Simulation summary

The recoil ejection of F from the surface of initially bare TiN(100), then modified (added F: 5.6 per nm²) (kick along the outward normal to the F atom, which has 1 F-Ti bond to the surface and is outermost, 0.71 nm² cell at 0 K) was studied in r2SCAN molecular dynamics (remark: not checked against measurements), where its outward kinetic energy left to the F once it has escaped (estimated after a recoil of 8.742 eV) equals 2.46 eV. Within LAK ΔSCF on r2SCAN geometries, an In atom (neighbours O at 2.15, 2.20, 2.20, 2.21, 2.22 and 2.54 Å; nearest metal Zn at 3.08 Å) in a-InGaZnO (In:Ga:Zn = 1:1:2) (sample 6, generated by quenching, no defect introduced) (remark: not checked against measurements; a learned potential made the glass) is found to have a core-level In 3d binding-energy shift (relative to its element's mean in the defect-free film) of 0.17 eV. Within DLPNO-CCSD(T)/CBS//B3LYP-D4 plus ωB97M-V/SMD solvation, the aqueous cleavage of the Si-N bond of Si(NH2)3-NH2 (a cluster model of silicon nitride) by F⁻ (3 further explicit waters, etchant at 1 mol/L, associative path) (remark: this method missed its lab check; ωB97M-V's Si-N barriers are far below those from measured etch rates) is found to have a Gibbs energy barrier at 25 °C (largest rise from the reactants or any minimum reached first) of 80.3 kJ/mol and a log10 of the Eyring rate per bond in s⁻¹ (25 °C, 1 mol/L of etchant) of -1.3. Within HISS, C on O's site in monoclinic HfO2 in P21/c (on the O site with 4 Hf neighbours at a mean 2.20 Å, net spin 1 μB at charge -1 and 0 μB at charge -2) (remark: one charge is never the lowest (negative U); this method missed its lab check) is found to have a transition level above valence band (-1/-2) of 3.68 eV and a transition level below conduction band (-1/-2) of 2.90 eV.